DFT results

(1 0 0) orthorhombic Ti-Cu compound TiCu surface [Pnma], thickness t = 5.2 Å by DFT (PBE) → average nearest-neighbour interatomic distance 2.573 Å, film thickness measured between the outermost atomic centers 3.853 Å, minimum distance between any two atoms 2.566 Å
(0 1 0) monoclinic Al<sub>6</sub>As<sub>2</sub>PSb<sub>3</sub> surface [Cm], thickness t = 6.2 Å by DFT (PBEsol) → average nearest-neighbour interatomic distance 2.480 Å, film thickness measured between the outermost atomic centers 4.889 Å, minimum distance between any two atoms 2.416 Å
(1 1 0) B3 MgO surface, thickness t = 4.9 Å by DFT (PBE) → average nearest-neighbour interatomic distance 1.920 Å, film thickness measured between the outermost atomic centers 3.169 Å, minimum distance between any two atoms 1.888 Å
(10-10) rhombohedral Nb-Mn compound NbMn surface [R-3m], thickness t = 3.4 Å by DFT (PBE) (remark: doubtful) → average nearest-neighbour interatomic distance 2.231 Å, film thickness measured between the outermost atomic centers 2.120 Å, minimum distance between any two atoms 2.015 Å
3R-NbSe2 [R3m], sheet, 2 layers by PBE+D3(BJ) → average nearest-neighbour interatomic distance 2.594 Å, out-of-plane distance between the outermost atoms 9.620 Å, mean interlayer d-spacing 6.248 Å
(0 0 1) monoclinic Ni<sub>2</sub>GeSi surface [P2<sub>1</sub>], thickness t = 4.7 Å by DFT (PBE) → average nearest-neighbour interatomic distance 2.356 Å, film thickness measured between the outermost atomic centers 3.303 Å, minimum distance between any two atoms 2.289 Å
(11-20) NiAs-type SnCu surface [P6<sub>3</sub>/mmc], thickness t = 8.2 Å by DFT (PBEsol) → average nearest-neighbour interatomic distance 2.581 Å, film thickness measured between the outermost atomic centers 6.198 Å, minimum distance between any two atoms 2.494 Å
indium phosphide InP, (110) slab, ~8 Å thick, outermost In replaced by Y by DFT (PBEsol) → average nearest-neighbour interatomic distance 2.613 Å, out-of-plane distance between the outermost atoms 6.394 Å, d<sub>NN</sub> between a substituted site and the rest of the film 2.629 Å
(10-10) trigonal K<sub>3</sub>BrI<sub>2</sub> surface [P-3m1], thickness t = 4.3 Å by DFT (PBE) → average nearest-neighbour interatomic distance 3.265 Å, film thickness measured between the outermost atomic centers 3.955 Å, minimum distance between any two atoms 3.226 Å
yttrium boride YB<sub>2</sub>, (11-20) slab, ~12 Å thick, outermost Y replaced by Sc by DFT (PBEsol) → average nearest-neighbour interatomic distance 2.046 Å, out-of-plane distance between the outermost atoms 9.648 Å, d<sub>NN</sub> between a substituted site and the rest of the film 2.601 Å
PdNb2S6 [C2/m], sheet, 2 layers by PBE+D3(BJ) → average nearest-neighbour interatomic distance 2.401 Å, out-of-plane distance between the outermost atoms 9.393 Å, mean interlayer d-spacing 5.725 Å
(1 1 0) tetragonal niobium phosphide NbP surface [I4<sub>1</sub>md], thickness t = 8.2 Å by DFT (PBEsol) → average nearest-neighbour interatomic distance 2.460 Å, film thickness measured between the outermost atomic centers 7.146 Å, minimum distance between any two atoms 2.380 Å